Computed values

WC gives Pd2 Pt2 Sc2 Zn3 (Cm) (remark: doubtful: it includes the strain energy of another functional's geometry) an alloy formation enthalpy from the C2/m parent compounds Sc2Pt4Zn3 and Sc2Pd4Zn3 of -9.585 meV per atom.